Computed values

With r2SCAN meta-GGA, we obtain for the (101) surface of Mg5Au4Ge [P4/mmm] (9.5 Å film) a work function of 3.8 eV. Calculations on ordered NbWS2.5Te1.5 [#8] with BEEF-vdW yield a density of states within about 0.4 eV of the Fermi level of 0.486 states/eV per atom. Calculations on La2PtPdP2 [#187] with optB86b-vdW yield a density of states within about 0.4 eV of the Fermi level of 0.393 states/eV per atom. With GGA-PBEsol, we obtain for a substitutional Hf impurity at the Ti site (Hf_{Ti}) in Ti2Cr2AlC3 MAX phase (Hf doping level: 25%) a density of states within about 0.4 eV of the Fermi level of 0.562 states/eV per atom, a spin polarisation near the Fermi level of 22.72 %, a net spin moment of the cell of 4.037 μB and a largest spin moment on one atom of 0.942 μB. Calculations on a substitutional In impurity at the Ge site (In_{Ge}) (site 4 of 4) in Ge4C [#2] (1 of 24 replaced) with GGA-PBEsol yield a density of states within about 0.4 eV of the Fermi level of 0.109 states/eV per atom. With r2SCAN meta-GGA, we obtain for the Ru2RhPt (110) surface [#99] (slab thickness = 7.6 Å) a work function of 5.1 eV. Calculations on the (100) surface of AgPbSeF [P4/nmm] (4.1 Å film) with HSE06 hybrid DFT yield a surface energy of 0.3 J/m². With r2SCAN meta-GGA, we obtain for a neutral Mn-on-Ru antisite (Mn_{Ru}) (next to 12 Mn, 1 Nb and 3 Ru) in NbMn8Ru3 [#156] (calculated in a cell of 36 atoms) (remark: doubtful: the cells may be in different spin or electronic states, so their differences needn't come from the stated change) a net spin moment of the cell of 18.66 μB. With GGA-PBEsol, we obtain for a (010) surface slab of CdGeN2 (thickness ≈ 14 Å, indices referred to the ordered cell) an ionization potential of 5.9 eV. Calculations on AgHg2InSe3S [#8] with GGA-PBEsol yield a volume of 27 Å³ per atom. Calculations on the cubic Ba2CaWO6 (110) surface (slab thickness = 11.8 Å) with HISS+SOC (remark: doubtful: it includes the strain energy of another functional's geometry) yield a surface energy of 1.0 J/m². With r²SCAN+SOC, we obtain for Hf2CuGa [#225] a density of states within about 0.4 eV of the Fermi level of 0.450 states/eV per atom. With EAM (force field), we obtain for the Co3Pt4Ni2 (001) surface [#12] (slab thickness = 15.0 Å) a surface energy of 2.6 J/m². With GGA-PBEsol, we obtain for W substituting for Co in TiCo [Pm-3m] (1 in 16) a lattice constant a of 2.954 Å, a mean distance from the doped site to its 8 nearest neighbours of 2.593 Å and a change in volume per atom of 1.375 %. With r²SCAN+SOC, we obtain for Sr2PdNiAs4 [#6] a density of states within about 0.4 eV of the Fermi level of 0.383 states/eV per atom. Calculations on a substitutional S impurity at the Cl site (S_{Cl}) in K2MgCl2I2 [#139] (1 of 10 replaced) with RS-DDH (remark: doubtful) yield a computed widest gap near the Fermi level of 3.077 eV. With PET-OMat-S+D3(BJ) (machine-learned potential), we obtain for a neutral Zn vacancy defect (Vac_{Zn}) in ScZnRhO4 [#74] (28-atom host supercell, chemical potentials taken from the elemental phases) a defect formation energy of 3.8 eV. Calculations on the Rb2TeCl2Br4 (101) surface [#87] (slab thickness = 18.3 Å) with HSEsol+SOC yield a computed smallest direct gap of 2.767 eV. With AM05, we obtain for a neutral Zn vacancy defect (Vac_{Zn}) (site 1 of 2) in SrAg6Zn6 [#12] (26-atom host supercell, chemical potentials taken from the elemental phases) (remark: doubtful: it includes the strain energy of another functional's geometry) a defect formation energy of 1.5 eV. With r²SCAN+SOC, we obtain for VW2CN2 [P-6m2] a density of states within about 0.2 eV of the Fermi level of 0.327 states/eV per atom. Calculations on Co2AgAl2 [#160] with GGA-PBEsol yield a density of states within about 0.4 eV of the Fermi level of 0.856 states/eV per atom, a spin polarisation near the Fermi level of -37.82 % and a largest spin moment on one atom of 1.100 μB. Calculations on AgCd2GaS2Se2 [Cm] with GW (G0W0 from r²SCAN) yield a computed widest gap near the Fermi level of 0.786 eV and a computed gap between filled and empty levels of 0.786 eV. With HSE06 hybrid DFT, we obtain for a neutral Sn-on-Pb antisite in Pb2CdSn2S5 [C2/m] (30-atom cell) (remark: doubtful: the cells may differ in a second way, such as a distortion that only some of them made, so their differences needn't come from the stated change) a computed widest gap near the Fermi level of 0.715 eV and a computed gap between filled and empty levels of 0.715 eV. Calculations on Ta7NbC4 [Pm] with LAK yield a density of states within about 0.4 eV of the Fermi level of 0.216 states/eV per atom. Calculations on a sheet of Ni2SnTe2 [P63/mmc] (3 layers) with HSE06+D3(BJ) yield a work function of 5.2 eV. With HSE06 hybrid DFT, we obtain for ZnInGa [#12] (remark: doubtful: it includes the strain energy of another functional's geometry) an energy of formation of 0.1 eV per atom. Calculations on a substitutional Sb impurity at the Se site (Sb_{Se}) (4-fold site) in Np2Se5 [#137] (Sb doping level: 5%) with DFT-LDA yield a density of states within about 0.4 eV of the Fermi level of 1.933 states/eV per atom, a spin polarisation near the Fermi level of 86.08 %, a net spin moment of the cell of 25.05 μB and a largest spin moment on one atom of 3.233 μB. Calculations on CaNi2Pd2Ga6 [#38] with HISS yield a volume of 16 Å³ per atom. With HSE06 hybrid DFT, we obtain for the Nb5Sn (100) surface [#65] (slab thickness = 6.9 Å) a work function of 4.7 eV. With DFT-LDA, we obtain for the NbAuAl (100) surface [#107] (slab thickness = 8.9 Å) a work function of 4.2 eV. With HSE06 hybrid DFT, we obtain for the BeCdSe2 (110) surface [#122] (slab thickness = 6.0 Å) a surface energy of 0.4 J/m². With r2SCAN meta-GGA, we obtain for a neutral Rh-on-Ga antisite in La3Rh4Ga2 [C2/m] (27-atom cell, from the pure elements) a defect formation energy of 1.0 eV.